Simulation summary

We ran DFT-r2SCAN on LiGaAl₂SnAs₄ in P3m1, No. 156 and found that its magnetization M is 0.0 μ_B/atom. We ran r²SCAN+rVV10 on PtGeSe in P2₁3, No. 198 and found that its shear modulus G is 80 GPa and its elastic modulus is 203 GPa. We ran Boltzmann equation in r²SCAN on ZnNi2O3 in P-3m1 (temperature: 300) (remark: without scattering by spins) and found that its κl,avg at T = 300 K (r²SCAN) is 13.4 W/m-K, its r2SCAN BTE phonon thermal conductivity κph in the direction of poorest heat conduction at 300 K is 13.02 W/m-K and its ratio of largest to smallest principal lattice thermal conductivity at 300 K from the phonon Boltzmann equation at the r²SCAN level is 1.05. When Sr₂MgTeO₆ in C2/m, No. 12 is calculated with r²SCAN, without spin-orbit coupling, over all directions, the average electron effective mass is 0.46 m_0. When rutile MnF2 in P42/mnm is calculated with DFT-r2SCAN, the highest magnetic moment on any atom is 4.22 μ_B, the saturation magnetisation μ_0M_s is 0.00 T and the magnetic energy difference ΔE = E_other − EFM (lowest-energy other order) is -32 meV per magnetic atom. In experiments on it, the ordered moment is 5 μB (rutile, for Mn). When Y₂Au₆Cd in I4/mmm, No. 139 is calculated with r²SCAN, from the Fermi surface, the average unscreened plasma frequency is 5.22 eV. When the (331) Ta₂VRh surface in Fm3̄m, No. 225 is calculated with DFT-r2SCAN, the work function Φ is 4.2 eV. When MgMnTi2O6 in R3 is calculated with r²SCAN+U, the fraction of the positive contribution to thermal expansion canceled by modes with negative Grüneisen parameters at 300 K (r2SCAN+U) is 0.00 % and the r2SCAN+U full-QHA orientation-averaged linear expansion coefficient αL(300 K) is 8.4 ppm/K. We ran r²SCAN+U on Y₄Cr₂NbSbO₁₄ in C2/m, No. 12 and found that its theoretical density is 5.63 g cm⁻³ and its energy relative to the most stable decomposition products is 126 meV/atom. When MnAg₃ in P4/mmm, No. 123 is calculated with DFT-r2SCAN, the shear modulus G is 38 GPa and the elastic modulus is 102 GPa. When Mg₂TiTaWN₅ in P6₃mc, No. 186 is calculated with DFT-r2SCAN, the bulk modulus B0 is 259 GPa. When TmTh₂Pt₂AgSn₃ in Amm2, No. 38 is calculated with r²SCAN+rVV10, the bulk modulus B0 is 112 GPa. We ran DFT-r2SCAN on Zr₂O in Imma, No. 74 and found that its atomic volume is 16 Å³/atom. We ran DFT-r2SCAN on ScMnPd₂ in P4/mmm, No. 123 and found that its atomic volume is 16 Å³/atom. We ran DFT-PBEsol on BaRu₂Ge₂ in I4/mmm, No. 139 and found that its bulk modulus B0 is 69 GPa. When Nb₆Bi in Cmcm, No. 63 (NSP calculation) is calculated with DFT-r2SCAN, the theoretical density is 8.99 g cm⁻³, the cohesive energy per atom is 5.84 eV atom⁻¹ and the density of states at the Fermi energy is 1.125 per eV per atom.